First-principles data

| Crystal | Symmetry | Theory | Volume [Å³/atom] |
|---|---|---|---|
| FeRh4Cu | P4/mmm | r2SCAN meta-GGA | 13.2 |
| MoRu3 | Imm2 | r2SCAN meta-GGA | 14.0 |
| C18H13N3O | P-1 | r2SCAN+rVV10 | 9.4 |
| Th2CuC2 | I4/mmm | r2SCAN meta-GGA | 17.9 |